Computed values

LDA run on gamma-Y2Si2O7 [P21/c], (010) surface, 5.4 Å film finished: calculated smallest direct gap = 3.568 eV
vdW-DF-cx run on SnPbS₂ [P4/mmm], (110)-oriented surface, 11.8 Å film finished: calculated band gap = 1.03 eV; vs lab value: bulk SnPbS2 (Pnma): optical gap 1.05 eV
PBE run on wurtzite GaP [P63mc], (10-10) surface, 13.5 Å film finished: surface formation energy = 0.64 J/m²; vs lab value: GaP (F-43m): surface energy 2 J/m² (single crystal, (111) face, indentation bend fracture)
PBEsol run on ZrTi₂N₃ [Immm], (001)-oriented surface, 4.6 Å film finished: calculated band gap = 0.00 eV
r2SCAN run on ThRh₂Si₂ [I4/mmm] finished: calculated band gap = 0.00 eV
PBEsol run on LuNaSSe [I4₁md] (remark: doubtful: it includes the strain energy of another functional's geometry) finished: formation energy = -1.69 eV/atom
MACE-MPA-0 (machine-learned potential) run on YIn₂AlO₆ [R3], neutral interstitial H, 40-atom cell, from the pure elements finished: defect formation enthalpy ΔH_f = 0.41 eV
TPSS run on CaAsP₂ [C2/m] finished: electronic DOS in a window of about ±0.4 eV centered on the Fermi energy = 0.068 states/eV per atom
LAK run on SnSiO4 [P21] finished: CBM effective mass = 0.50 m_0
PBEsol run on Pb₂Bi₂Te₅ [Cm], (010)-oriented surface, 6.3 Å film finished: electron affinity = 3.64 eV
PBEsol run on B1 lead sulfide, (110)-oriented surface, 8.5 Å film (remark: doubtful: it includes the strain energy of another functional's geometry) finished: surface formation energy = 0.35 J/m²
PW91 run on octalithium stannate [R-3], Pb incorporated on the Li sublattice (3-fold site), 12.5% Pb (remark: doubtful: the moment doesn't fit the electron count, so bands are partly filled on this k-mesh) finished: total spin moment per cell = 0.676 μB, highest spin magnetic moment among all atomic sites = 0.130 μB